Computed values

1. NbWTe2S2, sheet: WC (remark: doubtful: it includes the strain energy of another functional's geometry) mixing enthalpy ΔH_mix with respect to NbWS4 and NbWTe4 in the same 2D structure -7.608 meV per atom
2. NbWTe3S, 2D form: DFT-PBEsol mixing enthalpy ΔH_mix with respect to NbWS4 and NbWTe4 in the same 2D structure 21.74 meV per atom